Calculated properties

a-InGaZnO4 at a low density of 4.75 g/cm³, In atom (bonded to 5 O; 3.73 Å from the defect) at interstitial H (charge -1; as H on metal; nearest metals Ga at 1.6 Å, In at 2.6 Å, Zn at 2.7 Å, In at 3.4 Å and Ga at 3.6 Å) | HSE06 on r²SCAN geometries (remark: such values missed their lab check, which had only other elements; a learned potential made the glass; usually not the lowest form at this charge) | C_Q(¹¹⁵In): -171 MHz